Simulation summary

Crystal  Symmetry  System  Functional  Remark  Result
Co2Ru4Ni6Cu3  C2/m  -0.75% uniaxial strain along [010]  PET-OMat-S (machine-learned potential)  -  ΔE vs. the undeformed cell 0.549 meV/atom; uniaxial stress (tension positive) -1.999 GPa
tetragonal Y<sub>2</sub>Pd<sub>3</sub>ZnSi<sub>4</sub>  P-4m2  biaxially strained by -1% in the (001) plane  DFT (PBEsol)  doubtful  ΔE vs. the undeformed cell 0.756 meV/atom
orthorhombic In<sub>3</sub>GaAs<sub>2</sub>Sb<sub>2</sub>  Pmm2  +1% axial strain along [010] at fixed cross-section  DFT (PBEsol)  -  ΔE vs. the undeformed cell 0.578 meV/atom; uniaxial stress (tension positive) 0.901 GPa
orthorhombic Sr<sub>2</sub>Cu<sub>3</sub>O<sub>5</sub>  Immm  biaxially strained by -0.75% in the (001) plane  DFT (r2SCAN)  doubtful  ΔE vs. the undeformed cell 1.184 meV/atom
NiAu8  I4/mmm  +2% uniaxial strain along [100], other dimensions held  PET-OMat-S (machine-learned potential)  -  ΔE vs. the undeformed cell 3.041 meV/atom; uniaxial stress (tension positive) 2.703 GPa
rhombohedral AgF<sub>2</sub>H  R-3m  biaxially strained by +1% in the (0001) plane  PET-OMat-S+D3(BJ) (machine-learned potential)  -  ΔE vs. the undeformed cell 0.273 meV/atom; ⟨σ<sub>∥</sub>⟩ (tension positive) 0.288 GPa
tetragonal Hf<sub>4</sub>AgIn<sub>3</sub>  I4/mmm  ε<sub>biax</sub> = +3% in the (100) plane, all other strains zero  DFT (r2SCAN)  doubtful  ΔE vs. the undeformed cell 26.62 meV/atom
TiRh4Zn2Ge  P4/mmm  -2% biaxial strain in the (001) plane  DFT (PBEsol)  doubtful  ΔE vs. the undeformed cell 6.158 meV/atom
orthorhombic Ti<sub>2</sub>MoGe<sub>6</sub>  C222  biaxially strained by -1% in the (001) plane  SevenNet-l3i5 (machine-learned potential)  -  ΔE vs. the undeformed cell 2.460 meV/atom; ⟨σ<sub>∥</sub>⟩ (tension positive) -2.494 GPa
hexagonal Ba<sub>5</sub>As<sub>3</sub>  P6<sub>3</sub>/mcm  ε<sub>biax</sub> = +4.5% in the (0001) plane, all other strains zero  MACE-MPA-0 (machine-learned potential)  -  ΔE vs. the undeformed cell 34.97 meV/atom; ⟨σ<sub>∥</sub>⟩ (tension positive) 2.927 GPa
hexagonal Ni<sub>3</sub>N  P6<sub>3</sub>22  -3% [11-20] uniaxial strain  PET-MAD-S 1.6 (machine-learned potential)  -  ΔE vs. the undeformed cell 5.230 meV/atom; uniaxial stress (tension positive) -5.755 GPa
hexagonal LuAu<sub>2</sub>  P6/mmm  +3.6% axial strain along [0001] at fixed cross-section  DFT (r2SCAN)  doubtful  ΔE vs. the undeformed cell 9.371 meV/atom
rhombohedral Cd<sub>2</sub>Zn<sub>3</sub>STe<sub>4</sub>  R3m  applied [1-100]–[11-20] shear of +4.5%  DFT (r2SCAN)  -  ΔE vs. the undeformed cell 3.305 meV/atom; shear stress 0.794 GPa
Pt2NiCu9  Cmmm  +1.5% biaxial strain in the (001) plane  EAM (force field)  -  ΔE vs. the undeformed cell 2.029 meV/atom; ⟨σ<sub>∥</sub>⟩ (tension positive) 1.755 GPa
triclinic Pd<sub>2</sub>CoNiSb<sub>8</sub>  P-1  biaxially strained by +0.75% in the (001) plane  SevenNet-0 (machine-learned potential)  -  ΔE vs. the undeformed cell 0.619 meV/atom; ⟨σ<sub>∥</sub>⟩ (tension positive) 0.604 GPa
tetragonal WGe<sub>2</sub>  I4/mmm  biaxially strained by +1.2% in the (001) plane  PET-MAD-S 1.6 (machine-learned potential)  -  ΔE vs. the undeformed cell 5.257 meV/atom; ⟨σ<sub>∥</sub>⟩ (tension positive) 4.459 GPa